Computed values

With PBEsol, we obtain for scandium niobate (ScNbO4) (C2/m) (remark: without LO-TO splitting) a highest zone-center phonon of 850 cm⁻¹.

With PET-OMat-S+D3(BJ) (machine-learned potential), we obtain for HSF (P212121) (remark: without LO-TO splitting) a highest zone-center phonon of 2560 cm⁻¹.

With PBEsol, we obtain for Al2Ga4As5Sb (P3m1) (remark: without LO-TO splitting) a highest zone-center phonon of 364 cm⁻¹.

Calculations on PtSSe (C2/m) (-1.2% biaxial strain in the (100) plane) with r2SCAN+D3(BJ) (remark: without LO-TO splitting) yield a highest zone-center phonon of 342 cm⁻¹.

Calculations on Pt8Re (I4/mmm) with GFN1-xTB (tight binding) (remark: without LO-TO splitting) yield a highest zone-center phonon of 131 cm⁻¹.

Calculations on Au2Cu (P4/nmm) with WC (remark: without LO-TO splitting) yield a highest zone-center phonon of 218 cm⁻¹.

Calculations on ZnLu2BaSe5 (I4/mcm) with PET-MAD-S 1.6 (machine-learned potential) (remark: without LO-TO splitting) yield a highest zone-center phonon of 281 cm⁻¹.

Calculations on Se2Te (C2) with rVV10 (remark: doubtful: it relaxed to a cell whose proportions differ from the given one's by over 8%; without LO-TO splitting) yield a highest zone-center phonon of 166 cm⁻¹.

Calculations on ordered Ba0.5Sr0.5F (R-3m) (+1.5% biaxial strain in the (0001) plane) with r2SCAN (remark: without LO-TO splitting) yield a highest zone-center phonon of 282 cm⁻¹.

Calculations on Ta2TiSi3C6 (P3m1) (+1.2% shear strain between [0001] and [11-20]) with r2SCAN (remark: without LO-TO splitting) yield a highest zone-center phonon of 786 cm⁻¹.

Calculations on Al3Cu2 (P-3m1) with r2SCAN (remark: without LO-TO splitting) yield a highest zone-center phonon of 360 cm⁻¹.

Calculations on InGa2AsSb2 (P3m1) (-1.5% biaxial strain in the (10-10) plane) with MACE-MPA-0 (machine-learned potential) (remark: without LO-TO splitting) yield a highest zone-center phonon of 214 cm⁻¹.

Calculations on InMnVH6 (P312) with PBEsol (remark: without LO-TO splitting) yield a highest zone-center phonon of 1578 cm⁻¹.

With PET-OMAD-S+D3(BJ) (machine-learned potential), we obtain for In2CuAgS2Te2 (C2) (remark: without LO-TO splitting) a highest zone-center phonon of 301 cm⁻¹.

Calculations on omega-tungsten diboride with HSE06 (remark: without LO-TO splitting) yield a highest zone-center phonon of 925 cm⁻¹.

With MACE-MPA-0+D3(BJ) (machine-learned potential), we obtain for GaBa2O3Br (P4/nmm) (remark: without LO-TO splitting) a highest zone-center phonon of 571 cm⁻¹.